## Hf3Ta3C4 (hafnium tantalum carbide) (space group P3m1)
MACE-MPA-0 (machine-learned potential) results
formation energy from the elements: -0.6 eV/atom

## BaAl2HfO6 (barium aluminum hafnium oxide) (space group R32)
optB86b-vdW results
remark: doubtful: it includes the strain energy of another functional's geometry
formation energy from the elements: -3.1 eV/atom

## In2AlBSb4 (space group Cm)
PBEsol results
formation energy from the elements: 0.2 eV/atom

## Nb3CN2 (space group C2/m)
PBEsol results
formation energy from the elements: -1.0 eV/atom

## Ta-Ni-Ga compound Ta10NiGa7 (space group P-31m)
PBE results
formation energy from the elements: -0.2 eV/atom

## Ta-Cu compound TaCu (space group P-6m2)
PET-OMat-S (machine-learned potential) results
formation energy from the elements: 0.2 eV/atom

## Mg-Dy compound Mg2Dy (space group P63/mmc)
MACE-MPA-0 (machine-learned potential) results
formation energy from the elements: 0.0 eV/atom

## ordered W0.5Mo0.5Te2 (space group Cc)
rev-vdW-DF2 results
formation energy from the elements: -0.2 eV/atom

## MnCoNi2B4 (space group Pm)
SevenNet-l3i5 (machine-learned potential) results
formation energy from the elements: -0.3 eV/atom

## TiMoC (titanium molybdenum carbide) (space group P3m1)
PBE results
formation energy from the elements: -0.5 eV/atom

## GeSn2S2Se4 (space group P3m1)
LDA results
remark: doubtful: it includes the strain energy of another functional's geometry
formation energy from the elements: -0.3 eV/atom

## Sn2BiNbO6 (tin bismuth niobium oxide) (space group Amm2)
r2SCAN results
formation energy from the elements: -1.7 eV/atom